First-principles data

Task: estimate the MACE-MPA-0 (machine-learned potential) result for tetragonal HfZrAg (#107).
Answer: lowest zone-center optical phonon frequency (negative if imaginary) 104.5 cm⁻¹

Task: estimate the PET-OMat-S (machine-learned potential) result for tetragonal Ti$_2$Fe$_2$Rh$_2$InAl (#115).
Answer: lowest zone-center optical phonon frequency (negative if imaginary) 132.5 cm⁻¹

Q: What does SevenNet-l3i5 (machine-learned potential) give for CdAuGa (Pnma)?
A: The lowest zone-center optical phonon frequency (negative if imaginary) is 29.05 cm⁻¹.

Q: What does DFT (PBEsol) give for tetragonal Mn$_4$CoPtNi$_4$ (#83) (remark: not the ground state)?
A: The lowest zone-center optical phonon frequency (negative if imaginary) is 129.1 cm⁻¹.

Q: What does DFT (PBEsol) give for rhombohedral HgInPSe (#160)?
A: The lowest zone-center optical phonon frequency (negative if imaginary) is 29.95 cm⁻¹.

Q: What does PET-MAD-S 1.6 (machine-learned potential) give for hexagonal Hf$_5$Al (#189)?
A: The lowest zone-center optical phonon frequency (negative if imaginary) is 84.32 cm⁻¹.

Q: What does DFT (r2SCAN) give for cubic Pd$_2$Si (#225)?
A: The lowest zone-center optical phonon frequency (negative if imaginary) is 188.4 cm⁻¹.

Task: estimate the PET-OMAD-S (machine-learned potential) result for trigonal MgHg$_2$Te$_3$ (#164).
Answer: lowest zone-center optical phonon frequency (negative if imaginary) -28.23 cm⁻¹

Q: What does DFT (r2SCAN) give for Zr2VNiGe2 (P-4m2) (remark: doubtful)?
A: The lowest zone-center optical phonon frequency (negative if imaginary) is 102.7 cm⁻¹.

Q: What does PET-OMat-S (machine-learned potential) give for cubic Hf$_4$GaS$_8$ (#216)?
A: The lowest zone-center optical phonon frequency (negative if imaginary) is 64.69 cm⁻¹.

Q: What does Stillinger-Weber (force field) give for Cd8SeS3Te4 (C2)?
A: The lowest zone-center optical phonon frequency (negative if imaginary) is 62.19 cm⁻¹.

Q: What does PET-OMat-S (machine-learned potential) give for tetragonal Fe$_2$Co$_5$Ni$_2$Si (#123)?
A: The lowest zone-center optical phonon frequency (negative if imaginary) is 60.24 cm⁻¹.